Simulation summary

With r²SCAN+D3(BJ), we obtain for N substituting for O (site 1 of 3) in InWO4F in C2/m (1 in 16) a net spin moment of the cell of 1 μB and a largest spin moment on one atom of 0.635 μB.